MgHgSi2As4 in I-4, interstitial Cl by r²SCAN, against HSE06's band edges → E_C − E_D 0.38 eV, acceptor level above the VBM 1.10 eV, deepest defect transition level, from the nearer of the VBM and CBM 0.38 eV
BeGeN2 in Pna21, no. 33, iron interstitial (Fe_i) by r²SCAN, against HSE06's band edges → E_C − E_D 2.05 eV, acceptor level above the VBM 4.01 eV, deepest defect transition level, from the nearer of the VBM and CBM 2.51 eV
Bi4As2Se3 in P-3m1, no. 164, vanadium on the bismuth site by r²SCAN+rVV10, against HSE06's band edges → E_C − E_D 0.47 eV, acceptor level above the VBM 0.43 eV, deepest defect transition level, from the nearer of the VBM and CBM 0.19 eV
ordered CdSe0.25S0.75 in Pmn21, no. 31, hydrogen interstitial (H_i) by r²SCAN, against HSE06's band edges → E_C − E_D 0.10 eV, deepest defect transition level, from the nearer of the VBM and CBM 0.10 eV, acceptor level above the VBM 1.90 eV, formation energy of interstitial H⁺ with the Fermi level at the valence band maximum 0.24 eV